Calculated properties

At the derived from AMSET without the carriers' screening of phonons (r2SCAN's bands fitted to HSE06's, with spin-orbit coupling), and from the phonons' Boltzmann equation (r2SCAN+D4) level, α-MoTe2 shows a peak n-type ZT at 600 K with the lattice thermal conductivity scaled from 300 K of 0.59.
At the derived from AMSET without the carriers' screening of phonons (r2SCAN's bands fitted to HSE06's, with spin-orbit coupling), and from the phonons' Boltzmann equation (r2SCAN+rVV10) level, rhombohedral Ca1 Se2 Tl2 (R-3m) (temperature: 300) shows a peak n-type ZT at 600 K with the lattice thermal conductivity scaled from 300 K of 0.65.
At the derived from AMSET without the carriers' screening of phonons (r2SCAN's bands fitted to HSE06's, with spin-orbit coupling), and from the phonons' Boltzmann equation (r2SCAN+rVV10) level, rhombohedral Sc1 Si1 Te3 (R-3) (temperature: 300) shows a peak n-type ZT at 600 K with the lattice thermal conductivity scaled from 300 K of 0.41.
According to derived from AMSET without the carriers' screening of phonons (r2SCAN's bands fitted to HSE06's, with spin-orbit coupling), and from the phonons' Boltzmann equation (r2SCAN+rVV10), pyrite-type CdSe2 (temperature: 300) has a peak n-type ZT at 600 K with the lattice thermal conductivity scaled from 300 K of 0.76.
At the derived from AMSET without the carriers' screening of phonons (r2SCAN's bands fitted to HSE06's, with spin-orbit coupling), and from the phonons' Boltzmann equation (r2SCAN+rVV10) level, BiInSe (Pnma) (temperature: 300) shows a peak n-type ZT at 600 K with the lattice thermal conductivity scaled from 300 K of 0.43.
According to derived from AMSET without the carriers' screening of phonons (r2SCAN's bands fitted to HSE06's, with spin-orbit coupling), and from the phonons' Boltzmann equation (r2SCAN+U), triclinic Ag3 Au1 Cu8 O6 (P-1) has a peak n-type ZT at 600 K with the lattice thermal conductivity scaled from 300 K of 0.55.
At the derived from AMSET without the carriers' screening of phonons (r2SCAN's bands fitted to HSE06's, with spin-orbit coupling), and from the phonons' Boltzmann equation (r2SCAN+rVV10) level, GaAlTe2 (R3m) (temperature: 300) shows a peak n-type ZT at 600 K with the lattice thermal conductivity scaled from 300 K of 0.22.
According to derived from AMSET without the carriers' screening of phonons (r2SCAN's bands fitted to HSE06's, with spin-orbit coupling), and from the phonons' Boltzmann equation (r2SCAN+rVV10), trigonal As1 Au3 S3 (P-3m1) has a peak n-type ZT at 600 K with the lattice thermal conductivity scaled from 300 K of 0.92.
According to derived from AMSET without the carriers' screening of phonons (r2SCAN's bands fitted to HSE06's, with spin-orbit coupling), and from the phonons' Boltzmann equation (r2SCAN), monoclinic In6 S7 (P2_1/m) has a peak n-type ZT at 600 K with the lattice thermal conductivity scaled from 300 K of 0.48.
According to derived from AMSET without the carriers' screening of phonons (r2SCAN's bands fitted to HSE06's, with spin-orbit coupling), and from the phonons' Boltzmann equation (r2SCAN+rVV10), orthorhombic Ba1 Cd1 Hg1 Sb2 (Pnma) (temperature: 300) has a peak n-type ZT at 600 K with the lattice thermal conductivity scaled from 300 K of 1.10.
According to derived from AMSET without the carriers' screening of phonons (r2SCAN's bands fitted to HSE06's, with spin-orbit coupling), and from the phonons' Boltzmann equation (r2SCAN+rVV10), rhombohedral Bi4 Cu1 Ir3 Rh4 Se8 Sn1 Te3 (R3) (temperature: 300) has a peak n-type ZT at 600 K with the lattice thermal conductivity scaled from 300 K of 0.85.
At the derived from AMSET without the carriers' screening of phonons (r2SCAN's bands fitted to HSE06's, with spin-orbit coupling), and from the phonons' Boltzmann equation (r2SCAN+rVV10) level, tetragonal Ga1 In1 Te4 Tl2 (P4/nbm) (temperature: 600, bands: hse06, carriers: electrons, doping: 19) shows a peak n-type ZT at 600 K with the lattice thermal conductivity scaled from 300 K of 1.96.
At the derived from AMSET without the carriers' screening of phonons (r2SCAN's bands fitted to HSE06's, with spin-orbit coupling), and from the phonons' Boltzmann equation (r2SCAN+D4) level, ZrI2 (P63/mmc) (temperature: 300) shows a peak n-type ZT at 600 K with the lattice thermal conductivity scaled from 300 K of 0.77.